ordered Hf0.5Zr0.5O2 (Pc, No. 7), F at the O position complexed with a H interstitial, O site, CN = 1 Hf + 2 Zr, ⟨d⟩ = 2.11 Å, M = 1 μB (q = -1) and 0 μB (q = -2) / HSE06 (remark: one charge is never the lowest (negative U); one vibration describes it poorly; the host also self-traps holes; such values missed their lab check) / emission linewidth at 0 K for hole capture by the -2 charge state: 0.43 eV